trigonal Hf2SnNbSe8 (space group P3m1, trigonal)
functional: r²SCAN+rVV10
electronic DOS in a window of about ±0.4 eV centered on the Fermi energy: 0.212 states/eV per atom